Simulation summary

Task: estimate the DFT-HSE06 result for TaNb₃C₂N₂ (112̄0) [P6̄m2, #187] (6.0 Å film).
Answer: near-Fermi-level density of states (DOS, window half-width ≈ 0.2 eV) 0.370 states/eV per atom

Task: estimate the rev-vdW-DF2 result for ZrAg₂In (110) [Fm3̄m, #225] (7.1 Å film).
Answer: near-Fermi-level density of states (DOS, window half-width ≈ 0.2 eV) 0.699 states/eV per atom

Task: estimate the DFT-r2SCAN result for the (10-10) surface of AuAg2In [P-3m1] (13.1 Å film) (remark: doubtful).
Answer: near-Fermi-level density of states (DOS, window half-width ≈ 0.2 eV) 0.295 states/eV per atom

Task: estimate the HSEsol result for the (101) surface of FePt2 [I4/mmm] (13.2 Å film).
Answer: near-Fermi-level density of states (DOS, window half-width ≈ 0.2 eV) 0.351 states/eV per atom, spin polarization near the Fermi level -16.56 % and highest spin moment of any atom 3.704 μ_B

Task: estimate the WC result for Nb₃W₄ [R3̄m, #166].
Answer: near-Fermi-level density of states (DOS, window half-width ≈ 0.2 eV) 0.539 states/eV per atom

Task: estimate the DFT-r2SCAN result for Y₅ScAl₄ [P4/mmm, #123].
Answer: near-Fermi-level density of states (DOS, window half-width ≈ 0.2 eV) 0.640 states/eV per atom

Task: estimate the DFT-r2SCAN result for a film with its surfaces parallel to the (101̄0) planes of Mg₃Ir₂PdIn₃ (about 13 Å thick (on the ordered crystal's own axes), with Al for the outermost In).
Answer: near-Fermi-level density of states (DOS, window half-width ≈ 0.2 eV) 0.389 states/eV per atom

Task: estimate the HSE12 result for Y₃CuZn₂ [P4/mmm, #123].
Answer: near-Fermi-level density of states (DOS, window half-width ≈ 0.2 eV) 0.552 states/eV per atom